r²SCAN run on Pb5Bi2S8 [P-3m1, #164] finished: energy of formation = -0.6 eV per atom
r²SCAN run on Ag4HgGe2S7 [Cc, #9] finished: energy of the cheapest swap of two unlike atoms = -0.01 eV
r²SCAN run on antifluorite Mg2C, no spin finished: volume = 13 Å³ per atom
evGW0 from r²SCAN run on Mg2HgZnS4 [I-42m] finished: least direct gap by evGW0 = 3.48 eV